First-principles data

## BaS2 (space group Immm, no. 71)
hybrid DFT (HSE06) results
E_f: -1.56 eV atom⁻¹

## HfPtGa (space group P-6m2, no. 187)
PET-OMat-S (machine-learned potential) results
E_f: -0.83 eV atom⁻¹

## PbC2Si5 (space group Cm, no. 8)
DFT (PBEsol) results
E_f: 0.40 eV atom⁻¹

## TiAlSb (space group P4/nmm)
DFT (r2SCAN) results
E_f: -0.31 eV atom⁻¹

## Sc6As3TeSe2 (space group C2/m, no. 12)
r2SCAN+D3(BJ)-ATM+SOC results
E_f: -1.71 eV atom⁻¹

## Ir4Cu3 (space group R3, no. 146)
vdW-DF-cx results
remark: doubtful: it includes the strain energy of another functional's geometry
E_f: 0.12 eV atom⁻¹

## MgRh2AgB (space group P4/mmm)
SCAN results
E_f: -0.28 eV atom⁻¹

## ordered Si0.375Ge0.625 (space group R3m, no. 160)
DFT (r2SCAN) results
E_f: 0.01 eV atom⁻¹

## NiMnCr4Se8 (space group F-43m, no. 216)
DFT (PBEsol) results
remark: doubtful
E_f: -0.43 eV atom⁻¹

## Co4Ti3Fe (space group Im-3m, no. 229)
r2SCAN+rVV10 results
E_f: -0.34 eV atom⁻¹

## CoRhF6 (space group R-3, no. 148)
RPA@r2SCAN results
remark: doubtful: it includes the strain energy of another functional's geometry
E_f: -1.76 eV atom⁻¹

## Ca3Zn2P4 (space group C2/m, no. 12)
PBEsol+D3(BJ) results
remark: doubtful: it includes the strain energy of another functional's geometry
E_f: -0.91 eV atom⁻¹

## ZrAgZn2 (space group F-43m, no. 216)
MS2 results
E_f: -0.16 eV atom⁻¹

## Pd6AgAu3Sb2 (space group Cm, no. 8)
DFT-LDA results
E_f: -0.24 eV atom⁻¹

## RbTlTe (space group R3m, no. 160)
revTPSS results
remark: doubtful: it includes the strain energy of another functional's geometry
E_f: -0.62 eV atom⁻¹

## Sr3PbSe4 (space group Pmmm)
PET-MAD-S 1.6 (machine-learned potential) results
E_f: -1.97 eV atom⁻¹